Calculations on a technetium-for-germanium substitution in tetragonal GeO<sub>2</sub> (charge -1, spin 1, about D2h symmetry, nucleus: Ge with 6 O at 1.85 to 1.93 Å, 3.42 Å from the atom with the most spin, mean of 4 alike) with DD-PBE0 on HSE06 geometries (remark: rough, as it's sensitive to the k-mesh; the isotropic part lacks core polarization) yield an isotropic ⁷³Ge hyperfine constant of 2.41 MHz and a ⁷³Ge axial hyperfine parameter b (defined by A∥ = a + 2b) of -0.05 MHz.
With PBEsol on HSE06 geometries, we obtain for a manganese interstitial defect in diamond-cubic Ge in No. 227 (at the measured lattice, charge +1, spin 2, about C3v symmetry, nucleus: Ge with 4 Ge at 2.43 to 2.44 Å, 5.02 Å from the atom with the most spin, mean of 3 alike) (remark: the isotropic part lacks core polarization) an isotropic ⁷³Ge hyperfine constant of -1.80 MHz and a ⁷³Ge axial hyperfine parameter b (defined by A∥ = a + 2b) of -0.35 MHz.
Calculations on P on Ge's site next to P on Si's site in zinc-blende SiGe in F-43m (an ordered alloy, charge +1, spin 1/2, about C3v symmetry, nucleus: Ge with 1 P at 2.38 Å and 3 Si at 2.39 to 2.41 Å, 2.38 Å from the atom with the most spin, mean of 3 alike) with r2SCAN on HSE06 geometries (remark: the isotropic part lacks core polarization) yield an isotropic ⁷³Ge hyperfine constant of 0.50 MHz and a ⁷³Ge axial hyperfine parameter b (defined by A∥ = a + 2b) of -0.69 MHz.